First-principles data

crystal	space group	method	result
Cs2CdCr4O14·2H2O	P-1, no. 2	r2SCAN	electric field gradient Vzz at Cs -3.86 ×10²¹ V/m²; (Vxx − Vyy)/Vzz at the Cs site 0.88; size of the Cs NMR quadrupolar coupling CQ 0.320 MHz; highest NQR transition frequency for Cs 0.063 MHz; electric field gradient Vzz at Cd -4.27 ×10²¹ V/m²; (Vxx − Vyy)/Vzz at the Cd site 0.99
SrYCuTe3	Cmcm	r2SCAN+rVV10	electric field gradient Vzz at Sr -2.44 ×10²¹ V/m²; (Vxx − Vyy)/Vzz at the Sr site 0.44; size of the Sr NMR quadrupolar coupling CQ 18.0 MHz; highest NQR transition frequency for Sr 2.96 MHz; electric field gradient Vzz at Y -0.73 ×10²¹ V/m²; (Vxx − Vyy)/Vzz at the Y site 0.63
Sc3Mg2Pt3	P6_3/mcm, no. 193	r2SCAN	electric field gradient Vzz at Sc 2.56 ×10²¹ V/m²; (Vxx − Vyy)/Vzz at the Sc site 0.76; size of the Sc NMR quadrupolar coupling CQ 13.6 MHz; highest NQR transition frequency for Sc 2.74 MHz; electric field gradient Vzz at Mg 0.07 ×10²¹ V/m²; (Vxx − Vyy)/Vzz at the Mg site 0.00
Zr4Fe	I4/m, no. 87	r2SCAN	electric field gradient Vzz at Zr 3.02 ×10²¹ V/m²; (Vxx − Vyy)/Vzz at the Zr site 0.53; size of the Zr NMR quadrupolar coupling CQ 12.9 MHz; highest NQR transition frequency for Zr 3.68 MHz; electric field gradient Vzz at Fe 0.39 ×10²¹ V/m²; (Vxx − Vyy)/Vzz at the Fe site 0.00
Cs3Tl3PbBr8	R-3m	r2SCAN+rVV10	electric field gradient Vzz at Pb 0.93 ×10²¹ V/m²; (Vxx − Vyy)/Vzz at the Pb site 0.00
La4SiAsSe2	P2/m	r2SCAN+rVV10	electric field gradient Vzz at Si 0.31 ×10²¹ V/m²; (Vxx − Vyy)/Vzz at the Si site 0.23; electric field gradient Vzz at As 1.49 ×10²¹ V/m²; (Vxx − Vyy)/Vzz at the As site 0.48; size of the As NMR quadrupolar coupling CQ 11.2 MHz; highest NQR transition frequency for As 5.83 MHz
TaAgZn2	P4/mmm	r2SCAN	electric field gradient Vzz at Zn -1.64 ×10²¹ V/m²; (Vxx − Vyy)/Vzz at the Zn site 0.00; size of the Zn NMR quadrupolar coupling CQ 4.83 MHz; highest NQR transition frequency for Zn 1.45 MHz
Cu6TaNbSe8	F-43m	r2SCAN	electric field gradient Vzz at Cu -1.47 ×10²¹ V/m²; (Vxx − Vyy)/Vzz at the Cu site 0.33; size of the Cu NMR quadrupolar coupling CQ 7.83 MHz; highest NQR transition frequency for Cu 3.99 MHz; electric field gradient Vzz at Ta 0.00 ×10²¹ V/m²; electric field gradient Vzz at Nb 0.00 ×10²¹ V/m²
Li2MnP2O7	P21/c	r2SCAN+U	electric field gradient Vzz at Mn 1.22 ×10²¹ V/m²; (Vxx − Vyy)/Vzz at the Mn site 0.78; size of the Mn NMR quadrupolar coupling CQ 9.71 MHz; highest NQR transition frequency for Mn 2.66 MHz
Ca2Cu2Ag	C2/c, no. 15	r2SCAN	electric field gradient Vzz at Ca 1.53 ×10²¹ V/m²; (Vxx − Vyy)/Vzz at the Ca site 0.52; size of the Ca NMR quadrupolar coupling CQ 1.51 MHz; highest NQR transition frequency for Ca 0.314 MHz; electric field gradient Vzz at Cu 5.09 ×10²¹ V/m²; (Vxx − Vyy)/Vzz at the Cu site 0.53
Pb3MgBr8	R-3m, no. 166	r2SCAN+rVV10	electric field gradient Vzz at Pb 8.69 ×10²¹ V/m²; (Vxx − Vyy)/Vzz at the Pb site 0.03; electric field gradient Vzz at Mg 0.103 ×10²¹ V/m²; (Vxx − Vyy)/Vzz at the Mg site 0.00; size of the Mg NMR quadrupolar coupling CQ 0.496 MHz; highest NQR transition frequency for Mg 0.149 MHz
Ba6Re2ON6	R-3	r2SCAN	electric field gradient Vzz at N 5.98 ×10²¹ V/m²; (Vxx − Vyy)/Vzz at the N site 0.40; size of the N NMR quadrupolar coupling CQ 2.96 MHz; highest NQR transition frequency for N 2.51 MHz
Ti2Ni2InBi	I-42d, no. 122	r2SCAN	electric field gradient Vzz at Ti -1.64 ×10²¹ V/m²; (Vxx − Vyy)/Vzz at the Ti site 0.99; size of the Ti NMR quadrupolar coupling CQ 9.79 MHz; highest NQR transition frequency for Ti 1.88 MHz; electric field gradient Vzz at Ni 2.90 ×10²¹ V/m²; (Vxx − Vyy)/Vzz at the Ni site 0.94
Zr2Se3	P-31c, no. 163	r2SCAN	electric field gradient Vzz at Se -3.00 ×10²¹ V/m²; (Vxx − Vyy)/Vzz at the Se site 0.39
Ba3Sr2CaO6	C2/m	r2SCAN	electric field gradient Vzz at Sr 4.35 ×10²¹ V/m²; (Vxx − Vyy)/Vzz at the Sr site 0.02; size of the Sr NMR quadrupolar coupling CQ 32.1 MHz; highest NQR transition frequency for Sr 5.35 MHz; electric field gradient Vzz at Ca 0.82 ×10²¹ V/m²; (Vxx − Vyy)/Vzz at the Ca site 0.19
CrMn2B6	Immm	r2SCAN	electric field gradient Vzz at Cr 1.53 ×10²¹ V/m²; (Vxx − Vyy)/Vzz at the Cr site 0.32; size of the Cr NMR quadrupolar coupling CQ 5.54 MHz; highest NQR transition frequency for Cr 2.82 MHz; electric field gradient Vzz at Mn 6.98 ×10²¹ V/m²; (Vxx − Vyy)/Vzz at the Mn site 0.94
Sr2FeSbO6	I4/m, no. 87	r2SCAN+U	electric field gradient Vzz at Sb 0.82 ×10²¹ V/m²; (Vxx − Vyy)/Vzz at the Sb site 0.00; size of the Sb NMR quadrupolar coupling CQ 10.8 MHz; highest NQR transition frequency for Sb 3.23 MHz
La5Ta2O12	C2/m	r2SCAN	electric field gradient Vzz at Ta -22.3 ×10²¹ V/m²; (Vxx − Vyy)/Vzz at the Ta site 0.41; size of the Ta NMR quadrupolar coupling CQ 1712 MHz; highest NQR transition frequency for Ta 361 MHz
TaPdPt6	P4/mmm, no. 123	r2SCAN	electric field gradient Vzz at Ta -6.47 ×10²¹ V/m²; (Vxx − Vyy)/Vzz at the Ta site 0.00; size of the Ta NMR quadrupolar coupling CQ 496 MHz; highest NQR transition frequency for Ta 106 MHz; electric field gradient Vzz at Pd -1.60 ×10²¹ V/m²; (Vxx − Vyy)/Vzz at the Pd site 0.00
C10H8I2N2O2Pb	C2/c, no. 15	r2SCAN+rVV10	electric field gradient Vzz at O 25.8 ×10²¹ V/m²; (Vxx − Vyy)/Vzz at the O site 0.50; size of the O NMR quadrupolar coupling CQ 16.0 MHz; highest NQR transition frequency for O 4.59 MHz; electric field gradient Vzz at I -15.9 ×10²¹ V/m²; (Vxx − Vyy)/Vzz at the I site 0.75
CeNiAs	P-6m2	r2SCAN	electric field gradient Vzz at Ni 6.47 ×10²¹ V/m²; (Vxx − Vyy)/Vzz at the Ni site 0.00; size of the Ni NMR quadrupolar coupling CQ 25.3 MHz; highest NQR transition frequency for Ni 12.7 MHz; electric field gradient Vzz at As -3.69 ×10²¹ V/m²; (Vxx − Vyy)/Vzz at the As site 0.00
BaGaBi	P63mc	r2SCAN+rVV10	electric field gradient Vzz at Ba 0.33 ×10²¹ V/m²; (Vxx − Vyy)/Vzz at the Ba site 0.00; size of the Ba NMR quadrupolar coupling CQ 1.89 MHz; highest NQR transition frequency for Ba 0.943 MHz; electric field gradient Vzz at Ga -2.32 ×10²¹ V/m²; (Vxx − Vyy)/Vzz at the Ga site 0.00
YCu2Br6	C2/c	r2SCAN+U+rVV10	electric field gradient Vzz at Y -2.00 ×10²¹ V/m²; (Vxx − Vyy)/Vzz at the Y site 0.81; electric field gradient Vzz at Cu -5.08 ×10²¹ V/m²; (Vxx − Vyy)/Vzz at the Cu site 0.75; size of the Cu NMR quadrupolar coupling CQ 27.0 MHz; highest NQR transition frequency for Cu 14.7 MHz
Cu7Ag	Pmmm, no. 47	r2SCAN	electric field gradient Vzz at Ag 1.08 ×10²¹ V/m²; (Vxx − Vyy)/Vzz at the Ag site 0.86